With DFT-r2SCAN, we obtain for the (001) monoclinic Zr₂RhAu₆ surface in C2/m, No. 12 (18.7 Å slab) a WF of 4.69 eV.
Calculations on a 2D slab of hexagonal niobium ditelluride in P6₃/mmc, No. 194 (3L) with HISS yield a WF of 4.82 eV.
With DFT-r2SCAN, we obtain for the (100) tetragonal Ta₂RuPt surface in I4/mmm, No. 139 (6.1 Å slab) a WF of 4.67 eV.
Calculations on the (112̄0) rhombohedral SrNiAl₂ surface in R3̄m, No. 166 (10.4 Å slab) with DFT-r2SCAN yield a WF of 3.53 eV.
Calculations on the (100) monoclinic Mg₃ZnIn surface in C2/m, No. 12 (10.0 Å slab) with DFT-r2SCAN yield a WF of 3.54 eV.
With DFT (LDA), we obtain for a neutral Se vacancy in a sheet of In2S2Se (35-atom cell) a WF of 5.49 eV.
With optB86b-vdW, we obtain for the (110) monoclinic BaCuSn surface in C2/m, No. 12 (8.3 Å slab) a WF of 3.92 eV.
With DFT-r2SCAN, we obtain for the (101) surface of TaRu3Si2 in P4/mmm (11.1 Å film) a WF of 4.26 eV.
Calculations on the (001) surface of IrIn2O6 in Pnnm (8.7 Å film) with DFT-PBEsol yield a WF of 4.95 eV.
Calculations on the (110) orthorhombic Y₂Ni₃ surface in Cmce, No. 64 (4.4 Å slab) with DFT (LDA) yield a WF of 3.44 eV.
With DFT (LDA), we obtain for the (110) orthorhombic CaAuInGa surface in Cmc2₁, No. 36 (12.5 Å slab) a WF of 2.78 eV.
Calculations on the (001) surface of MgScPt in Pnma (16.5 Å film) with DFT-PBEsol yield a WF of 3.43 eV.
Calculations on the (010) orthorhombic Mg₃Ag₃Zn₂ surface in Immm, No. 71 (11.2 Å slab) with DFT-HSE06 yield a WF of 4.10 eV.
With DFT (LDA), we obtain for the (0001) surface of rhombohedral Ni3Se2 in R32 (4.7 Å film) a WF of 5.26 eV.
With DFT-HSE06, we obtain for the (100) surface of V2AuS4 in Imm2 (7.8 Å film) a WF of 4.97 eV.
Calculations on a slab cut parallel to the (101̄0) plane of MgLaPd₂Ge₂ (roughly 8 angstroms thick, using the ordered phase's crystallographic axes) with DFT-r2SCAN yield a WF of 4.54 eV.